DFT results

Crystal	Case	Functional	Remark	log10 of the net rate per site in s⁻¹ at 150 °C, ignoring competing reactions	log10 of the net rate per site in s⁻¹ at 250 °C, ignoring competing reactions	log10 of the net rate per site in s⁻¹ at 350 °C, ignoring competing reactions	log10 of the net rate per site in s⁻¹ at 450 °C, ignoring competing reactions
amorphous SiO2 with 4.1 OH per nm²	reaction O-H* + TaCl5 → O-TaCl4* + HCl, 1.45 nm² cell, gas at 10 Pa	transition-state theory on ωB97M-V//r2SCAN+rVV10	r2SCAN+rVV10 missed its lab check on sticking probabilities; a lower path may exist; one patch of a glass that a learned potential made; the saddle may be that of another motion; the slab has a lower form	4.1	4.1	4.0	3.9